{"compound": "Li3DySb2", "space_group": "P-3m1", "method": "r2SCAN", "mean Bader charge on lithium atoms [e]": 0.86, "mean Bader charge on dysprosium atoms [e]": 1.66, "mean Bader charge on antimony atoms [e]": -2.12}
{"compound": "VCo9Al2", "space_group": "P4/mmm", "method": "r2SCAN", "first-neighbor distance r(Co–Co) [Å]": 2.50, "V–Co nearest-neighbor distance [Å]": 2.50, "Co–Al nearest-neighbor distance [Å]": 2.52}
{"compound": "Ba2GaBiP", "space_group": "P21/m", "method": "r2SCAN+rVV10", "mean Bader charge on barium atoms [e]": 1.29, "mean Bader charge on gallium atoms [e]": -0.08, "mean Bader charge on bismuth atoms [e]": -0.99, "mean Bader charge on phosphorus atoms [e]": -1.50}
{"compound": "Na3La2(BO3)3", "space_group": "Amm2", "method": "r2SCAN shifted to the HSE06 gap", "RI (long-wavelength limit)": 1.71, "high-frequency dielectric constant": 2.94, "n at 589 nm": 1.73, "Δn (long-wavelength limit)": 0.016, "birefringence (λ = 589 nm)": 0.016, "Abbe number": 52}
{"compound": "Cs2UO2F4", "space_group": "C2/m", "method": "r2SCAN shifted to the HSE06 gap", "refractive index at 34° from [001] at a wavelength of 589 nm": 1.55, "b-axis refractive index at 589 nm": 1.57, "refractive index n at 35° from [100] (λ = 589 nm)": 1.69}
{"compound": "MgZr5Ni6", "space_group": "Immm", "method": "r2SCAN", "reflectance (λ = 450 nm) [%]": 45, "reflectance (λ = 550 nm) [%]": 47, "reflectance (λ = 633 nm) [%]": 45, "reflectance (λ = 650 nm) [%]": 46}
{"compound": "LiAlSeS", "space_group": "Cc", "method": "r2SCAN", "S quadrupolar coupling constant CQ (absolute value) [MHz]": 11.1, "highest-frequency S NQR line [MHz]": 6.33}
{"compound": "Li2MnGeSe4", "space_group": "Pmn21", "method": "r2SCAN", "magnetic moment per atom [μ_B/atom]": 0.0}
{"compound": "Sr8PtAg2", "space_group": "C2/m", "method": "r2SCAN", "Sr–Pt nearest-neighbor distance [Å]": 2.96, "Sr–Ag nearest-neighbor distance [Å]": 3.23}
{"compound": "La4GeSe2S", "space_group": "Imma", "method": "r2SCAN+rVV10", "C_abs/V of a small sphere in water (400–700 nm) [μm²/μm³]": 18, "C_abs/V of a small sphere in water (700–1350 nm) [μm²/μm³]": 17}
{"compound": "PbTiTeO6", "space_group": "P-31c", "method": "r2SCAN", "Te–O nearest-neighbor distance [Å]": 1.93, "Ti–O nearest-neighbor distance [Å]": 1.97, "Pb–O nearest-neighbor distance [Å]": 2.57}
{"compound": "double perovskite Sr2InReO6", "method": "r2SCAN", "b-axis hole mass mh,b [m_0]": 2.5, "hole effective mass at 16° from the c* axis [m_0]": 3.1, "mh* (16° from a) [m_0]": 3.6}